DFT results

formula & space group & method & remark & result \\
\hline
Cu$_4$Mo$_5$O$_{17}$ & P$\bar{1}$ & r2SCAN meta-GGA & - & net magnetization 0.00 μB per atom \\
Ca$_2$PbSiO$_4$I$_2$ & P$\bar{1}$ & r2SCAN+rVV10 & - & shear modulus of elasticity 18 GPa; Young's modulus 47 GPa \\
CaRh$_2$O$_4$ & Fd$\bar{3}$m & HSE06 hybrid DFT & - & calculated minimum direct band gap 3.32 eV \\
BaGaSnH & R3m & r2SCAN meta-GGA & - & compression modulus 40 GPa \\
SrThAsP & R3m & DD-RSH-CAM with spin-orbit coupling & - & calculated band-gap energy 0.57 eV \\
Cs$_3$WSbTe$_3$ & Pnma & r2SCAN+rVV10 & - & net magnetization 0.00 μB per atom \\
Rb$_2$Sn$_4$TeCl$_8$ & I4/m & HSEsol, of the electrons alone, at long wavelengths & - & optical anisotropy Δn 0.437; refraction index 1.978 \\
W2SeS3 & P-6m2 & r2SCAN+D4 & - & calculated density 7.87 g/cc; energy above the convex hull of competing phases 16 meV per atom \\
Be2ZnHgTe4 & P-4m2 & HSE06 with spin-orbit coupling where it matters, averaged at 300 K, over all directions & - & average hole effective mass (HSE06) 0.32 m0 \\
Au$_3$Sn$_2$Si$_3$P$_6$ & I$\bar{4}$3m & HSE06 hybrid DFT & - & calculated minimum direct band gap 0.33 eV \\
NdCr$_{19}$O$_{48}$ & P1 & r2SCAN+U & 4f levels left out & calculated minimum direct band gap 1.81 eV \\
CaThV2O8 & I-4 & r2SCAN+U & - & E$_f$ -3.14 eV atom⁻¹ \\